Calculated properties

HSE06 predicts that interstitial O in InGaZnO4 (P2/m) (Ga and Zn ordered in rows, charge +1, spin 1/2, about Cs symmetry, nucleus: In with 6 O at 2.12 to 2.31 Å, 2.31 Å from the atom with the most spin) (remark: the state is in doubt; the isotropic part lacks core polarization) has a smallest-magnitude principal component of the indium-115 hyperfine interaction of -16.4 MHz, an intermediate-magnitude principal value of the ¹¹⁵In hyperfine tensor of -16.6 MHz and a largest-magnitude principal value of the ¹¹⁵In hyperfine tensor of -18.4 MHz.